Computed values

Task: estimate the DFT-HSE06 result for Si on the Hf site in m-HfO2 (uncharged defect, silicon relaxed away from the ideal site).
Answer: shortest Si–O distance among the neighbors of Si and of its initial site 1.64 Å, k_stretch(Si–O) for the O closest to Si among those adjacent to it or to its initial site 20.2 eV/Å², distance r(Si–O) to the 2nd nearest of the O atoms adjacent to Si or to its site before relaxation 1.66 Å, Si–O bond-stretching force constant k (2nd closest O among the neighbours of Si and of its original site) 18.1 eV/Å², distance r(Si–O) to the 3rd nearest of the O atoms adjacent to Si or to its site before relaxation 1.70 Å and radial force constant for the 3rd shortest Si–O contact (counting O atoms neighbouring Si or its unrelaxed site) 13.1 eV/Å²

Task: estimate the DFT-r2SCAN result for Si on the Ge site in argutite (GeO2) (uncharged).
Answer: Si-O bond length (4 nearest O atoms) 1.80 Å, spring constant along the Si–O axis for each of the 4 nearest O atoms 5.2 eV/Å², silicon–oxygen separation for the 5th to 6th closest neighbouring oxygen atoms 1.85 Å and bond-stretching force constant k between Si and its 5th through 6th closest O atoms 1.3 eV/Å²

Q: What does DFT-r2SCAN give for Si on the In site in bixbyite In2O3 (Ia-3) (In site with S6 symmetry, charge state +1)?
A: The Si-O bond length (6 nearest O atoms) is 1.86 Å and the spring constant along the Si–O axis for each of the 6 nearest O atoms is 1.1 eV/Å².

Task: estimate the DFT-PBEsol result for Si on the Zn site in rhombohedral ZnInGaO4 (R3m) (ordered host, defect in charge state +2) (remark: its small supercell probably lowers the symmetry).
Answer: Si-O bond length (3 nearest O atoms) 1.68 Å, spring constant along the Si–O axis for each of the 3 nearest O atoms 16.6 eV/Å², d(Si–O) for the 4th nearest O atom 1.69 Å, k_stretch(Si–O) for the 4th nearest O 14.8 eV/Å², d(Si–O) for the 5th nearest O atom 2.62 Å and k_stretch(Si–O) for the 5th nearest O -2.3 eV/Å²

Task: estimate the DFT-PBEsol result for Si on the Ga site in corundum-type Ga2O3 (q = +1).
Answer: Si-O bond length (3 nearest O atoms) 1.78 Å, spring constant along the Si–O axis for each of the 3 nearest O atoms 5.9 eV/Å², silicon–oxygen separation for the 4th to 6th closest neighbouring oxygen atoms 1.90 Å and bond-stretching force constant k between Si and its 4th through 6th closest O atoms 0.8 eV/Å²